ScNi31 (I4/mmm) by r2SCAN => volume 10.8 Å³/atom
Ce2OsSi (R3m) by r2SCAN => volume 20.6 Å³/atom
Cu4AgZn5 (P4/mmm) by r2SCAN => volume 13.1 Å³/atom
Ba16Al31AsO64 (P1) by r2SCAN => volume 14.9 Å³/atom